DFT results

According to DFT-r2SCAN, rhombohedral Al₃PtPd₃Si in R3 has a volume-specific absorption cross-section σ_abs/V of a small sphere in H₂O (400–700 nm) of 13 μm²/μm³ and a volume-specific absorption cross-section σ_abs/V of a small sphere in H₂O (700–1350 nm) of 4.6 μm²/μm³.
According to DFT-r2SCAN, tetragonal Al₂InPd₉ in P4/mmm has a volume-specific absorption cross-section σ_abs/V of a small sphere in H₂O (400–700 nm) of 14 μm²/μm³ and a volume-specific absorption cross-section σ_abs/V of a small sphere in H₂O (700–1350 nm) of 5.0 μm²/μm³.
According to DFT-r2SCAN, tetragonal In₂PtPdLa in P4/nmm has a volume-specific absorption cross-section σ_abs/V of a small sphere in H₂O (400–700 nm) of 25 μm²/μm³ and a volume-specific absorption cross-section σ_abs/V of a small sphere in H₂O (700–1350 nm) of 6.2 μm²/μm³.
At the DFT-r2SCAN level, LaPdCu2 in Cmcm shows a volume-specific absorption cross-section σ_abs/V of a small sphere in H₂O (400–700 nm) of 18 μm²/μm³ and a volume-specific absorption cross-section σ_abs/V of a small sphere in H₂O (700–1350 nm) of 5.6 μm²/μm³.